With HSE06 ΔSCF, we obtain for a Zr atom (bonded to 7 O at 2.12 to 2.36 Å; 1.9 Å from the defect's centre; 2.6 Å into the amorphous ZrO2 from the interface) at an O vacancy (charge 0; 4.2 Å into the amorphous ZrO2 from the interface) in a stack of amorphous ZrO2 on amorphous Al2O3 (remark: atoms' shifts narrowly missed their lab check; one small model of the interface; includes a wider rearrangement of the stack) a core-level Zr 3d binding-energy shift (relative to the same atom without the defect) of -1.69 eV. Calculations on a Zr atom (bonded to 1 H at 2.05 Å and 6 O at 2.13 to 2.40 Å; bonded to the added H; 2.5 Å into the orthorhombic Hf0.5Zr0.5O2 from the electrode's outer plane that the polarization points towards) at interstitial H (1.8 Å into the orthorhombic Hf0.5Zr0.5O2 from the electrode's outer plane that the polarization points towards) in a stack of orthorhombic-phase Hf$_{0.5}$Zr$_{0.5}$O$_2$ with TiN(111) top and bottom electrodes with PBEsol ΔSCF on r2SCAN geometries (remark: atoms' shifts narrowly missed their lab check; one small model of the interface; the stack's own moments are left out; without the defect, a final state screened by an electron from the metal, up to 1 eV under the poorly screened one; a final state screened by an electron from the metal, up to 1 eV under the poorly screened one) yield a core-level Zr 3d binding-energy shift (relative to the same atom without the defect) of 0.31 eV, an initial-state part of the Zr 3d shift (relative to the same atom without the defect) of 0.22 eV and a final-state (screening) part of the Zr 3d shift (relative to the same atom without the defect) of 0.09 eV. With PBEsol ΔSCF on r2SCAN geometries, we obtain for a Zr atom (bonded to 6 O at 2.07 to 2.25 Å and 1 F at 2.13 Å; bonded to the added F; 2.8 Å into the orthorhombic Hf0.5Zr0.5O2 from the electrode's outer plane that the polarization points towards) at F on O's site (2.4 Å into the orthorhombic Hf0.5Zr0.5O2 from the electrode's outer plane that the polarization points towards) in a stack of o-phase Hf$_{0.5}$Zr$_{0.5}$O$_2$ with W(001) top and bottom electrodes and 6.0 added O per nm² (remark: atoms' shifts narrowly missed their lab check; one small model of the interface; the stack has a lower, rebuilt form; without the defect, a final state screened by an electron from the metal, up to 1 eV under the poorly screened one; a final state screened by an electron from the metal, up to 1 eV under the poorly screened one) a core-level Zr 3d binding-energy shift (relative to the same atom without the defect) of 0.13 eV, an initial-state part of the Zr 3d shift (relative to the same atom without the defect) of 0.24 eV and a final-state (screening) part of the Zr 3d shift (relative to the same atom without the defect) of -0.11 eV. With HSE06 ΔSCF on r2SCAN geometries, we obtain for Y on Zr's site in ZrSiO4 (I41/amd) (charge -1, atom: Zr with 8 O at 2.10 to 2.34 Å, 3.6 Å from the defect) (remark: such values missed their lab check, which had only other elements) a core-level Zr 3d binding-energy shift (relative to the perfect crystal) of -0.31 eV. Calculations on the Ti-O pair (Ti$_\text{Zr}$–O$_\text{i}$) in monoclinic ZrO$_2$ (charge +2, atom: Zr with 8 O at 2.08 to 2.69 Å, 2.7 Å from the defect) with r2SCAN ΔSCF (remark: such values missed their lab check, which had only other elements) yield a core-level Zr 3d binding-energy shift (relative to the perfect crystal) of 0.36 eV, an initial-state part of the Zr 3d shift (relative to the perfect crystal) of 0.38 eV and a final-state (screening) part of the Zr 3d shift (relative to the perfect crystal) of -0.02 eV. Calculations on the La-Zr pair (La$_\text{Hf}$–Zr$_\text{Hf}$) in monoclinic HfO$_2$ (P2$_1$/c, monoclinic) (charge -1, atom: Zr with 7 O at 1.97 to 2.26 Å, part of the defect) with HSE06 ΔSCF on r2SCAN geometries (remark: such values missed their lab check, which had only other elements) yield a core-level Zr 3d binding-energy shift (relative to Zr on Hf's site at charge 0) of -0.37 eV.